{"formula": "wurtzite gallium mononitride", "sg": "P63mc", "case": "nearest-neighbor Ge(Ga)–P(N) pair, charge +1, atom: Ge with 3 N at 1.88 Å and 1 P at 2.18 Å, part of the defect", "xc": "HSE06 ΔSCF on r2SCAN geometries", "remark": "such values missed their lab check", "Ge 2p BE shift referenced to the germanium-on-gallium defect with charge +1 [eV]": -0.31}